First-principles data

Q: What does DFT (r2SCAN) give for Sc$_{12}$Co$_6$Ga (space group Im$\bar{3}$)?
A: The mean Bader charge (Sc) is 1.25 e, the mean Bader charge (Co) is -1.88 e and the mean Bader charge (Ga) is -2.57 e.

Task: estimate the r²SCAN+rVV10 result for FrSb$_2$Se$_4$ (space group P$\bar{1}$).
Answer: mean Bader charge (Fr) 0.80 e, mean Bader charge (Sb) 0.96 e and mean Bader charge (Se) -0.68 e

Q: What does r²SCAN+rVV10 give for RbAgHgCl4 (space group P21/m)?
A: The mean Bader charge (Rb) is 0.88 e, the mean Bader charge (Ag) is 0.59 e, the mean Bader charge (Hg) is 0.86 e and the mean Bader charge (Cl) is -0.58 e.

Task: estimate the DFT (r2SCAN) result for Li2Nb2OsIrGa2 (space group P-4m2).
Answer: mean Bader charge (Li) 0.83 e, mean Bader charge (Nb) 1.09 e, mean Bader charge (Os) -1.84 e, mean Bader charge (Ir) -1.98 e and mean Bader charge (Ga) -0.01 e

Q: What does r²SCAN+rVV10 give for Ba3Pd2Sb3 (space group Cmcm)?
A: The mean Bader charge (Ba) is 1.29 e, the mean Bader charge (Pd) is -0.73 e and the mean Bader charge (Sb) is -0.80 e.

Q: What does DFT (r2SCAN) give for CrRu$_3$ (space group Pmm2)?
A: The mean Bader charge (Cr) is 0.80 e and the mean Bader charge (Ru) is -0.27 e.

Task: estimate the DFT (r2SCAN) result for La$_5$RuSn$_3$ (space group P6$_3$/mcm).
Answer: mean Bader charge (La) 1.31 e, mean Bader charge (Ru) -1.54 e and mean Bader charge (Sn) -1.67 e

Task: estimate the r²SCAN+rVV10 result for TeAt3 (space group C2/m).
Answer: mean Bader charge (Te) 0.15 e and mean Bader charge (At) -0.05 e

Q: What does DFT (r2SCAN) give for Hf$_2$FePdBi$_2$ (space group I$\bar{4}$2d)?
A: The mean Bader charge (Hf) is 1.51 e, the mean Bader charge (Fe) is -0.88 e, the mean Bader charge (Pd) is -1.25 e and the mean Bader charge (Bi) is -0.45 e.

Q: What does DFT (r2SCAN) give for MoMn$_3$Ni$_{12}$ (space group P4/mmm)?
A: The mean Bader charge (Mo) is 0.77 e, the mean Bader charge (Mn) is 0.69 e and the mean Bader charge (Ni) is -0.24 e.

Task: estimate the DFT (r2SCAN) result for Nb2PtSi2 (space group C2/m).
Answer: mean Bader charge (Nb) 1.07 e, mean Bader charge (Pt) -1.94 e and mean Bader charge (Si) -0.10 e

Q: What does DFT (r2SCAN) give for Zr$_6$TaRh$_5$ (space group Immm)?
A: The mean Bader charge (Zr) is 1.43 e, the mean Bader charge (Ta) is -0.73 e and the mean Bader charge (Rh) is -1.57 e.

Q: What does DFT (r2SCAN) give for Sr$_3$MgNb$_2$O$_9$ (space group P$\bar{3}$m1)?
A: The mean Bader charge (Sr) is 1.65 e, the mean Bader charge (Mg) is 1.76 e, the mean Bader charge (Nb) is 2.84 e and the mean Bader charge (O) is -1.37 e.

Q: What does DFT (r2SCAN) give for Sc3P2Se (space group P63/mmc)?
A: The mean Bader charge (Sc) is 1.68 e, the mean Bader charge (P) is -1.83 e and the mean Bader charge (Se) is -1.37 e.

Q: What does DFT (r2SCAN) give for Ca$_2$ZnSi$_2$ (space group C2/m)?
A: The mean Bader charge (Ca) is 1.37 e, the mean Bader charge (Zn) is -0.40 e and the mean Bader charge (Si) is -1.17 e.

Q: What does r²SCAN+U give for ZnMnO$_3$ (space group C2/m)?
A: The mean Bader charge (Zn) is 1.39 e, the mean Bader charge (Mn) is 2.00 e and the mean Bader charge (O) is -1.13 e.

Task: estimate the DFT (r2SCAN) result for tetragonal Fe$_2$B.
Answer: mean Bader charge (Fe) 0.35 e and mean Bader charge (B) -0.70 e

Task: estimate the r²SCAN+rVV10 result for C$_{14}$H$_{10}$N$_4$O$_6$Zn (space group P$\bar{1}$).
Answer: mean Bader charge (Zn) 1.39 e, mean Bader charge (C) 0.57 e, mean Bader charge (O) -1.26 e, mean Bader charge (N) -1.29 e and mean Bader charge (H) 0.34 e

Task: estimate the DFT (r2SCAN) result for Sc2Mg3Ni2 (space group Cmmm).
Answer: mean Bader charge (Sc) 1.45 e, mean Bader charge (Mg) 0.24 e and mean Bader charge (Ni) -1.80 e

Q: What does DFT (r2SCAN) give for Ni$_4$Al$_3$Si (space group P4/mmm)?
A: The mean Bader charge (Ni) is -1.50 e, the mean Bader charge (Al) is 1.88 e and the mean Bader charge (Si) is 0.35 e.

Task: estimate the DFT (r2SCAN) result for In$_2$WO$_6$ (space group Pnnm).
Answer: mean Bader charge (In) 2.05 e, mean Bader charge (W) 3.18 e and mean Bader charge (O) -1.21 e

Q: What does DFT (r2SCAN) give for TiIrZn (space group P-3m1)?
A: The mean Bader charge (Ti) is 1.52 e, the mean Bader charge (Ir) is -1.68 e and the mean Bader charge (Zn) is 0.16 e.

Task: estimate the r²SCAN+U result for CrMoSiO$_6$ (space group P4$_2$nm).
Answer: mean Bader charge (Cr) 1.93 e, mean Bader charge (Mo) 2.68 e, mean Bader charge (Si) 3.33 e and mean Bader charge (O) -1.32 e

Task: estimate the DFT (r2SCAN) result for La2Rh2Al (space group Cmce).
Answer: mean Bader charge (La) 1.27 e, mean Bader charge (Rh) -1.82 e and mean Bader charge (Al) 1.09 e

Task: estimate the r²SCAN+rVV10 result for C$_7$H$_4$O$_2$ClF (space group P$\bar{1}$).
Answer: mean Bader charge (C) 0.33 e, mean Bader charge (H) 0.25 e, mean Bader charge (O) -1.24 e, mean Bader charge (Cl) -0.19 e and mean Bader charge (F) -0.69 e

Q: What does r²SCAN+rVV10 give for Tc3Te4Cl (space group P-1)?
A: The mean Bader charge (Tc) is 0.37 e, the mean Bader charge (Te) is -0.13 e and the mean Bader charge (Cl) is -0.60 e.

Task: estimate the r²SCAN+rVV10 result for Ba$_2$Eu$_2$BiSbO (space group I4mm).
Answer: mean Bader charge (Ba) 1.28 e, mean Bader charge (Eu) 1.32 e, mean Bader charge (Bi) -1.83 e, mean Bader charge (Sb) -1.89 e and mean Bader charge (O) -1.47 e

Q: What does DFT (r2SCAN) give for BaCdO$_2$ (space group Pnma)?
A: The mean Bader charge (Ba) is 1.52 e, the mean Bader charge (Cd) is 1.14 e and the mean Bader charge (O) is -1.33 e.

Task: estimate the DFT (r2SCAN) result for YbCr$_4$Al$_8$ (space group I4/mmm).
Answer: mean Bader charge (Yb) 1.35 e, mean Bader charge (Cr) -0.48 e and mean Bader charge (Al) 0.07 e

Task: estimate the DFT (r2SCAN) result for Zr$_4$Ni$_7$Ge$_6$ (space group Im$\bar{3}$m).
Answer: mean Bader charge (Zr) 1.62 e, mean Bader charge (Ni) -0.43 e and mean Bader charge (Ge) -0.58 e

Task: estimate the DFT (r2SCAN) result for SrCaAl (space group Pnma).
Answer: mean Bader charge (Sr) 1.24 e, mean Bader charge (Ca) 1.21 e and mean Bader charge (Al) -2.45 e

Q: What does DFT (r2SCAN) give for Ti$_2$WPd (space group P4/mmm)?
A: The mean Bader charge (Ti) is 1.29 e, the mean Bader charge (W) is -1.13 e and the mean Bader charge (Pd) is -1.45 e.